First-principles data

## VNbHgO6 (space group Cm, No. 8)
r²SCAN+D4 results
net moment: 0.00 μB per atom